HSE06 gives Mg3V2O8 (space group R-3m) a lattice thermal conductivity in its best direction at 300 K by the Boltzmann equation in HSE06 of 8.38 W/(m K).

HSE06 gives ZnBe4Te5 (space group R3m, no. 160) (temperature: 300) a lattice thermal conductivity in its best direction at 300 K by the Boltzmann equation in HSE06 of 32.53 W/(m K), a mean lattice thermal conductivity with one isotope of each element at 300 K by the Boltzmann equation in HSE06 of 33.51 W/(m K), a share of the heat-carrying phonons' scattering that is by four-phonon collisions at 300 K by the Boltzmann equation in HSE06 of 9.7 %, a free path beyond which half of the heat is carried at 300 K by the Boltzmann equation in HSE06 of 107.9 nm, a lattice thermal conductivity along a at 300 K by the Boltzmann equation in HSE06 of 32.53 W/(m K) and a lattice thermal conductivity along b at 300 K by the Boltzmann equation in HSE06 of 32.53 W/(m K).

HSE06 gives Li2CuVS4 (space group P-42m, no. 111) (temperature: 300) a lattice thermal conductivity in its best direction at 300 K by the Boltzmann equation in HSE06 of 10.10 W/(m K), a mean lattice thermal conductivity with one isotope of each element at 300 K by the Boltzmann equation in HSE06 of 5.49 W/(m K), a share of the heat-carrying phonons' scattering that is by four-phonon collisions at 300 K by the Boltzmann equation in HSE06 of 21.6 %, a free path beyond which half of the heat is carried at 300 K by the Boltzmann equation in HSE06 of 57.6 nm, a lattice thermal conductivity along a at 300 K by the Boltzmann equation in HSE06 of 3.14 W/(m K) and a lattice thermal conductivity along b at 300 K by the Boltzmann equation in HSE06 of 3.14 W/(m K).

HSE06 gives InGa5N6 (space group P31m, no. 157) (temperature: 300) a lattice thermal conductivity in its best direction at 300 K by the Boltzmann equation in HSE06 of 98.01 W/(m K), a mean lattice thermal conductivity with one isotope of each element at 300 K by the Boltzmann equation in HSE06 of 104.60 W/(m K), a share of the heat-carrying phonons' scattering that is by four-phonon collisions at 300 K by the Boltzmann equation in HSE06 of 4.0 %, a free path beyond which half of the heat is carried at 300 K by the Boltzmann equation in HSE06 of 475.3 nm, a lattice thermal conductivity along a at 300 K by the Boltzmann equation in HSE06 of 92.45 W/(m K) and a lattice thermal conductivity along b at 300 K by the Boltzmann equation in HSE06 of 92.45 W/(m K).

HSE06 predicts that CuPtO2 (space group Pmna, no. 53) (temperature: 300) (remark: without scattering by spins) has a lattice thermal conductivity in its best direction at 300 K by the Boltzmann equation in HSE06 of 72.03 W/(m K), a mean lattice thermal conductivity with one isotope of each element at 300 K by the Boltzmann equation in HSE06 of 68.40 W/(m K), a lattice thermal conductivity along a at 300 K by the Boltzmann equation in HSE06 of 72.03 W/(m K), a lattice thermal conductivity along b at 300 K by the Boltzmann equation in HSE06 of 56.48 W/(m K) and a lattice thermal conductivity along c at 300 K by the Boltzmann equation in HSE06 of 71.41 W/(m K).

HSE06 gives beryllium silicate (space group I-42d, no. 122) (temperature: 300) a lattice thermal conductivity in its best direction at 300 K by the Boltzmann equation in HSE06 of 85.35 W/(m K), a mean lattice thermal conductivity with one isotope of each element at 300 K by the Boltzmann equation in HSE06 of 85.84 W/(m K), a share of the heat-carrying phonons' scattering that is by four-phonon collisions at 300 K by the Boltzmann equation in HSE06 of 2.0 %, a free path beyond which half of the heat is carried at 300 K by the Boltzmann equation in HSE06 of 124.1 nm, a lattice thermal conductivity along a at 300 K by the Boltzmann equation in HSE06 of 85.35 W/(m K) and a lattice thermal conductivity along b at 300 K by the Boltzmann equation in HSE06 of 85.35 W/(m K).

HSE06 gives barium orthotitanate (space group P2_1/c, no. 14) (temperature: 300) a lattice thermal conductivity in its best direction at 300 K by the Boltzmann equation in HSE06 of 1.29 W/(m K), a mean lattice thermal conductivity with one isotope of each element at 300 K by the Boltzmann equation in HSE06 of 1.08 W/(m K), a share of the heat-carrying phonons' scattering that is by four-phonon collisions at 300 K by the Boltzmann equation in HSE06 of 16.3 %, a free path beyond which half of the heat is carried at 300 K by the Boltzmann equation in HSE06 of 10.0 nm, a lattice thermal conductivity along a at 300 K by the Boltzmann equation in HSE06 of 1.00 W/(m K) and a lattice thermal conductivity along b at 300 K by the Boltzmann equation in HSE06 of 1.29 W/(m K).

HSE06 predicts that Pd2Ga2O7 (space group C2/m, no. 12) has a lattice thermal conductivity in its best direction at 300 K by the Boltzmann equation in HSE06 of 30.83 W/(m K).

HSE06 predicts that silicon diselenide (space group I-42d, no. 122) (temperature: 300) has a lattice thermal conductivity in its best direction at 300 K by the Boltzmann equation in HSE06 of 7.37 W/(m K), a mean lattice thermal conductivity with one isotope of each element at 300 K by the Boltzmann equation in HSE06 of 7.08 W/(m K), a share of the heat-carrying phonons' scattering that is by four-phonon collisions at 300 K by the Boltzmann equation in HSE06 of 13.5 %, a free path beyond which half of the heat is carried at 300 K by the Boltzmann equation in HSE06 of 38.6 nm, a lattice thermal conductivity along a at 300 K by the Boltzmann equation in HSE06 of 6.47 W/(m K) and a lattice thermal conductivity along b at 300 K by the Boltzmann equation in HSE06 of 6.47 W/(m K).

HSE06 predicts that Al2Ti2GeO9 (space group C2/c, no. 15) (temperature: 300) has a lattice thermal conductivity in its best direction at 300 K by the Boltzmann equation in HSE06 of 6.30 W/(m K), a mean lattice thermal conductivity with one isotope of each element at 300 K by the Boltzmann equation in HSE06 of 5.52 W/(m K), a share of the heat-carrying phonons' scattering that is by four-phonon collisions at 300 K by the Boltzmann equation in HSE06 of 7.7 %, a free path beyond which half of the heat is carried at 300 K by the Boltzmann equation in HSE06 of 21.6 nm, a lattice thermal conductivity along a at 300 K by the Boltzmann equation in HSE06 of 5.05 W/(m K) and a lattice thermal conductivity along b at 300 K by the Boltzmann equation in HSE06 of 5.42 W/(m K).

HSE06 predicts that molybdenum dioxide (space group Fm-3m, no. 225) (temperature: 300) (remark: without scattering by spins) has a lattice thermal conductivity in its best direction at 300 K by the Boltzmann equation in HSE06 of 39.88 W/(m K), a mean lattice thermal conductivity with one isotope of each element at 300 K by the Boltzmann equation in HSE06 of 41.60 W/(m K), a lattice thermal conductivity along a at 300 K by the Boltzmann equation in HSE06 of 39.88 W/(m K), a lattice thermal conductivity along b at 300 K by the Boltzmann equation in HSE06 of 39.88 W/(m K) and a lattice thermal conductivity along c at 300 K by the Boltzmann equation in HSE06 of 39.88 W/(m K).

HSE06 predicts that Cs3KHf2O6 (space group P-1) has a lattice thermal conductivity in its best direction at 300 K by the Boltzmann equation in HSE06 of 1.49 W/(m K).